Simulation summary

4H-SiC, complex of Be substituting for Si and F substituting for C, 4H polytype, charge 0, spin 1/2, on the hexagonal site of Si and the quasi-cubic site of C, about C1 symmetry, nucleus: Si with 4 C at 1.87 to 1.89 Å, 2.92 Å from the atom with the most spin; hybrid DFT (HSE06) (remark: this charge is never the stable one); Voronoi atomic spin population ρ: 0.027 electrons; net s-electron spin within the atom's projector augmented-wave sphere: 0.005 electrons; Np↑ − Np↓ in the atom's PAW sphere: 0.004 electrons; d contribution to the site's PAW-sphere spin magnetisation: 0.006 electrons